Simulation summary

* WIr3O8 (C2/m), biaxially strained by +1.5% in the (100) plane: GGA-PBEsol a-axis lattice constant 8.907 Å, b-axis lattice constant 6.365 Å, lattice parameter c 4.586 Å, density 11.35 g/cm^3, mean nearest-neighbour (NN) spacing 1.964 Å, shortest O nearest-neighbour distance 1.951 Å
* Ge2Sn2SeTe3 (P4/mmm): GGA-PBE a-axis lattice constant 4.335 Å, lattice parameter c 12.32 Å, density 6.056 g/cm^3, mean nearest-neighbour (NN) spacing 3.030 Å
* CuMn2AsSe4 (Cm), biaxially strained by -2% in the (001) plane: GGA-PBEsol a-axis lattice constant 13.62 Å, b-axis lattice constant 3.950 Å, lattice parameter c 6.589 Å, density 5.294 g/cm^3, mean nearest-neighbour (NN) spacing 2.398 Å, shortest Mn nearest-neighbour distance 2.400 Å
* ZrNb3Mo2N6 (P3m1): GGA-PBE a-axis lattice constant 2.936 Å, lattice parameter c 17.45 Å, density 8.230 g/cm^3, mean nearest-neighbour (NN) spacing 2.214 Å, shortest Nb nearest-neighbour distance 2.204 Å, longest Nb–neighbour distance in the first coordination sphere 2.254 Å